DFT results

Compound	Symmetry	Case	Theory	Remark	Result
monoclinic SrV3O8	C2/m, #12	(110) face, 9.3 Å film	SOGGA	-	ionization energy 4.92 eV
monoclinic NbWS2Te2	Cm, #8	isolated sheet, 2 layers	r2SCAN+D3(BJ)	-	density of states within about 0.2 eV of the Fermi level 0.589 states/eV per atom
HfPd5In4	P4/mmm	(110) surface, 9.4 Å film	GGA-PBEsol	-	work function 4.44 eV
rhombohedral Pb2CGe	R3m, #160	(11-20) face, 8.1 Å film	r²SCAN	doubtful: it includes the strain energy of another functional's geometry	surface energy -0.13 J/m²
hexagonal La2Pt3Sn	P63/mmc, #194	neutral missing Pt atom (next to 3 Pt), 36-atom cell	TM	-	density of states within about 0.4 eV of the Fermi level 0.661 states/eV per atom
cubic CuSbF6	Fm-3m, #225	Bi incorporated on the Sb sublattice, 1 in 4	GGA-PBEsol	-	density of states within about 0.4 eV of the Fermi level 0.244 states/eV per atom; spin polarisation near the Fermi level -76.29 %; net spin moment of the cell 2 μB; largest spin moment on one atom 0.493 μB
monoclinic Cs4Sb2O5	Cm, #8	neutral missing Sb atom (site 2 of 2), 44-atom cell	GGA-PBEsol	-	mean outward shift of the defect site's first shell of neighbours 0.321 Å; largest shift of a host atom 1.194 Å
monoclinic Sr2Bi2O5	P21/m, #11	Zr incorporated on the Bi sublattice (site 1 of 2), 1 in 8	r2SCAN+D3(BJ)	doubtful: it includes the strain energy of another functional's geometry	substitution energy -4.39 eV